Formula  Case  Functional  Remark  Result
aqueous [Ga(C3H4N2)2(H2O)4]³⁺  octahedral, singlet, ligand bound by 2 ring N, protonated at ring N ×2; ligand, in any protonation state: pyrazole  B3LYP-D4/C-PCM with 12 explicit outer waters  -  mean bond length from Ga to the ligand's ring N 2.038 Å; mean bond length from Ga to water 2.008 Å; number of hydrogen bonds donated to the outer waters 8; number of hydrogen bonds accepted from the outer waters 1
gas-phase dissociative ionization e⁻ + RhCp(NMe3) → RhCp⁺ + NMe3 + 2 e⁻  -  B2GP-PLYP-D3(BJ)//ωB97X-D3(BJ)  not checked against measurements  thermochemical threshold energy at 0 K 7.69 eV
monoclinic (P21/c) ZrO2 with La on 12.5% of the cation sites and compensating vacancies on 3.12% of the O sites, with the dopants clustered on neighbouring sites  stress-free, Zr28La4O62 cell  r²SCAN+rVV10  a more distorted form of the stress-free monoclinic phase is lower  monoclinic angle 97.6 degrees; volume per cation site 36.45 Å³
amorphous gallium-zinc oxide (5:1 Ga:Zn)  Ga atom (neighbours O at 1.78, 1.80 and 1.83 Å; nearest metal Ga at 2.77 Å; 1.9 Å from the defect) with the most spin in its sphere at an O vacancy (charge +1; the missing O was bonded to 2 Ga and 1 Zn; nearest metals Ga at 1.9 Å, Ga at 1.9 Å, Zn at 2.6 Å, Ga at 3.1 Å and Ga at 3.3 Å)  LAK on r²SCAN geometries  a learned potential made the glass; this form is never the stable one in HSE06  net s spin on the atom (in its PAW sphere) 0.037 electrons; net p spin on the atom (in its PAW sphere) 0.083 electrons; net d spin on the atom (in its PAW sphere) 0.018 electrons